{"formula": "chalcopyrite CuBSe2", "xc": "MS2", "remark": "doubtful: it includes the strain energy of another functional's geometry", "formation energy [eV/atom]": -0.1}
{"formula": "Cu2Si", "sg": "P-62m, hexagonal", "xc": "MACE-MPA-0 (machine-learned potential)", "formation energy [eV/atom]": 0.0}
{"formula": "Sc4P3Se", "sg": "Pm-3m", "xc": "DFT-PBEsol", "formation energy [eV/atom]": -1.6}
{"formula": "SrPtSb", "sg": "P63/mmc, hexagonal", "xc": "BEEF-vdW", "formation energy [eV/atom]": -0.9}
{"formula": "AlIn3Si2S2", "sg": "C2", "xc": "DFT (LDA)", "remark": "doubtful: it includes the strain energy of another functional's geometry", "formation energy [eV/atom]": -0.2}
{"formula": "BaSr2ZnSi2O8", "sg": "P-3m1, trigonal", "xc": "DFT-r2SCAN", "formation energy [eV/atom]": -3.0}
{"formula": "Ge2STeSe2", "sg": "Cm", "xc": "DFT (LDA)", "remark": "doubtful: it includes the strain energy of another functional's geometry", "formation energy [eV/atom]": -0.1}
{"formula": "AlSiO3", "sg": "P-31m, trigonal", "xc": "MS-PBEl", "formation energy [eV/atom]": -2.7}